According to SevenNet-0 (machine-learned potential), the (10-10) surface of HfN in P63/mmc (8.1 Å film) has an E_surf of 1.95 J/m^2.
According to PBE, yttrium orthoaluminate(11-20) surface in R-3c, rhombohedral (t_film = 5.3 Å) has an E_surf of 1.12 J/m^2.
At the PBE level, the (010) surface of α-ZrSi in Pnma (7.6 Å film) shows an E_surf of 1.79 J/m^2.
According to PBE+U, hafnium titanate(010) surface in P21212, orthorhombic (t_film = 10.1 Å) (remark: doubtful: it includes the strain energy of another functional's geometry) has an E_surf of 1.32 J/m^2.
At the LAK level, SnGe2O6(001) surface in C2/c, monoclinic (t_film = 8.0 Å) (remark: doubtful: it includes the strain energy of another functional's geometry) shows an E_surf of 1.64 J/m^2.
At the MEAM (force field) level, δ-titanium nitride(110) surface (t_film = 5.9 Å) shows an E_surf of 2.62 J/m^2.
At the EAM (force field) level, intermetallic AgCu(001) surface in C2/m, monoclinic (t_film = 4.3 Å) shows an E_surf of 1.20 J/m^2.
According to rev-vdW-DF2, the (101) surface of NaMgAs in P4/nmm (11.2 Å film) (remark: doubtful: it includes the strain energy of another functional's geometry) has an E_surf of 0.87 J/m^2.